| Formula | Space group | Method | InGaB2As4–InGaB2P4 mixing energy (Cm endmembers as reference) [meV atom⁻¹] |
|---|---|---|---|
| triclinic In2Ga2B4AsP7 | P1, #1 | GGA-PBEsol | -5.532 |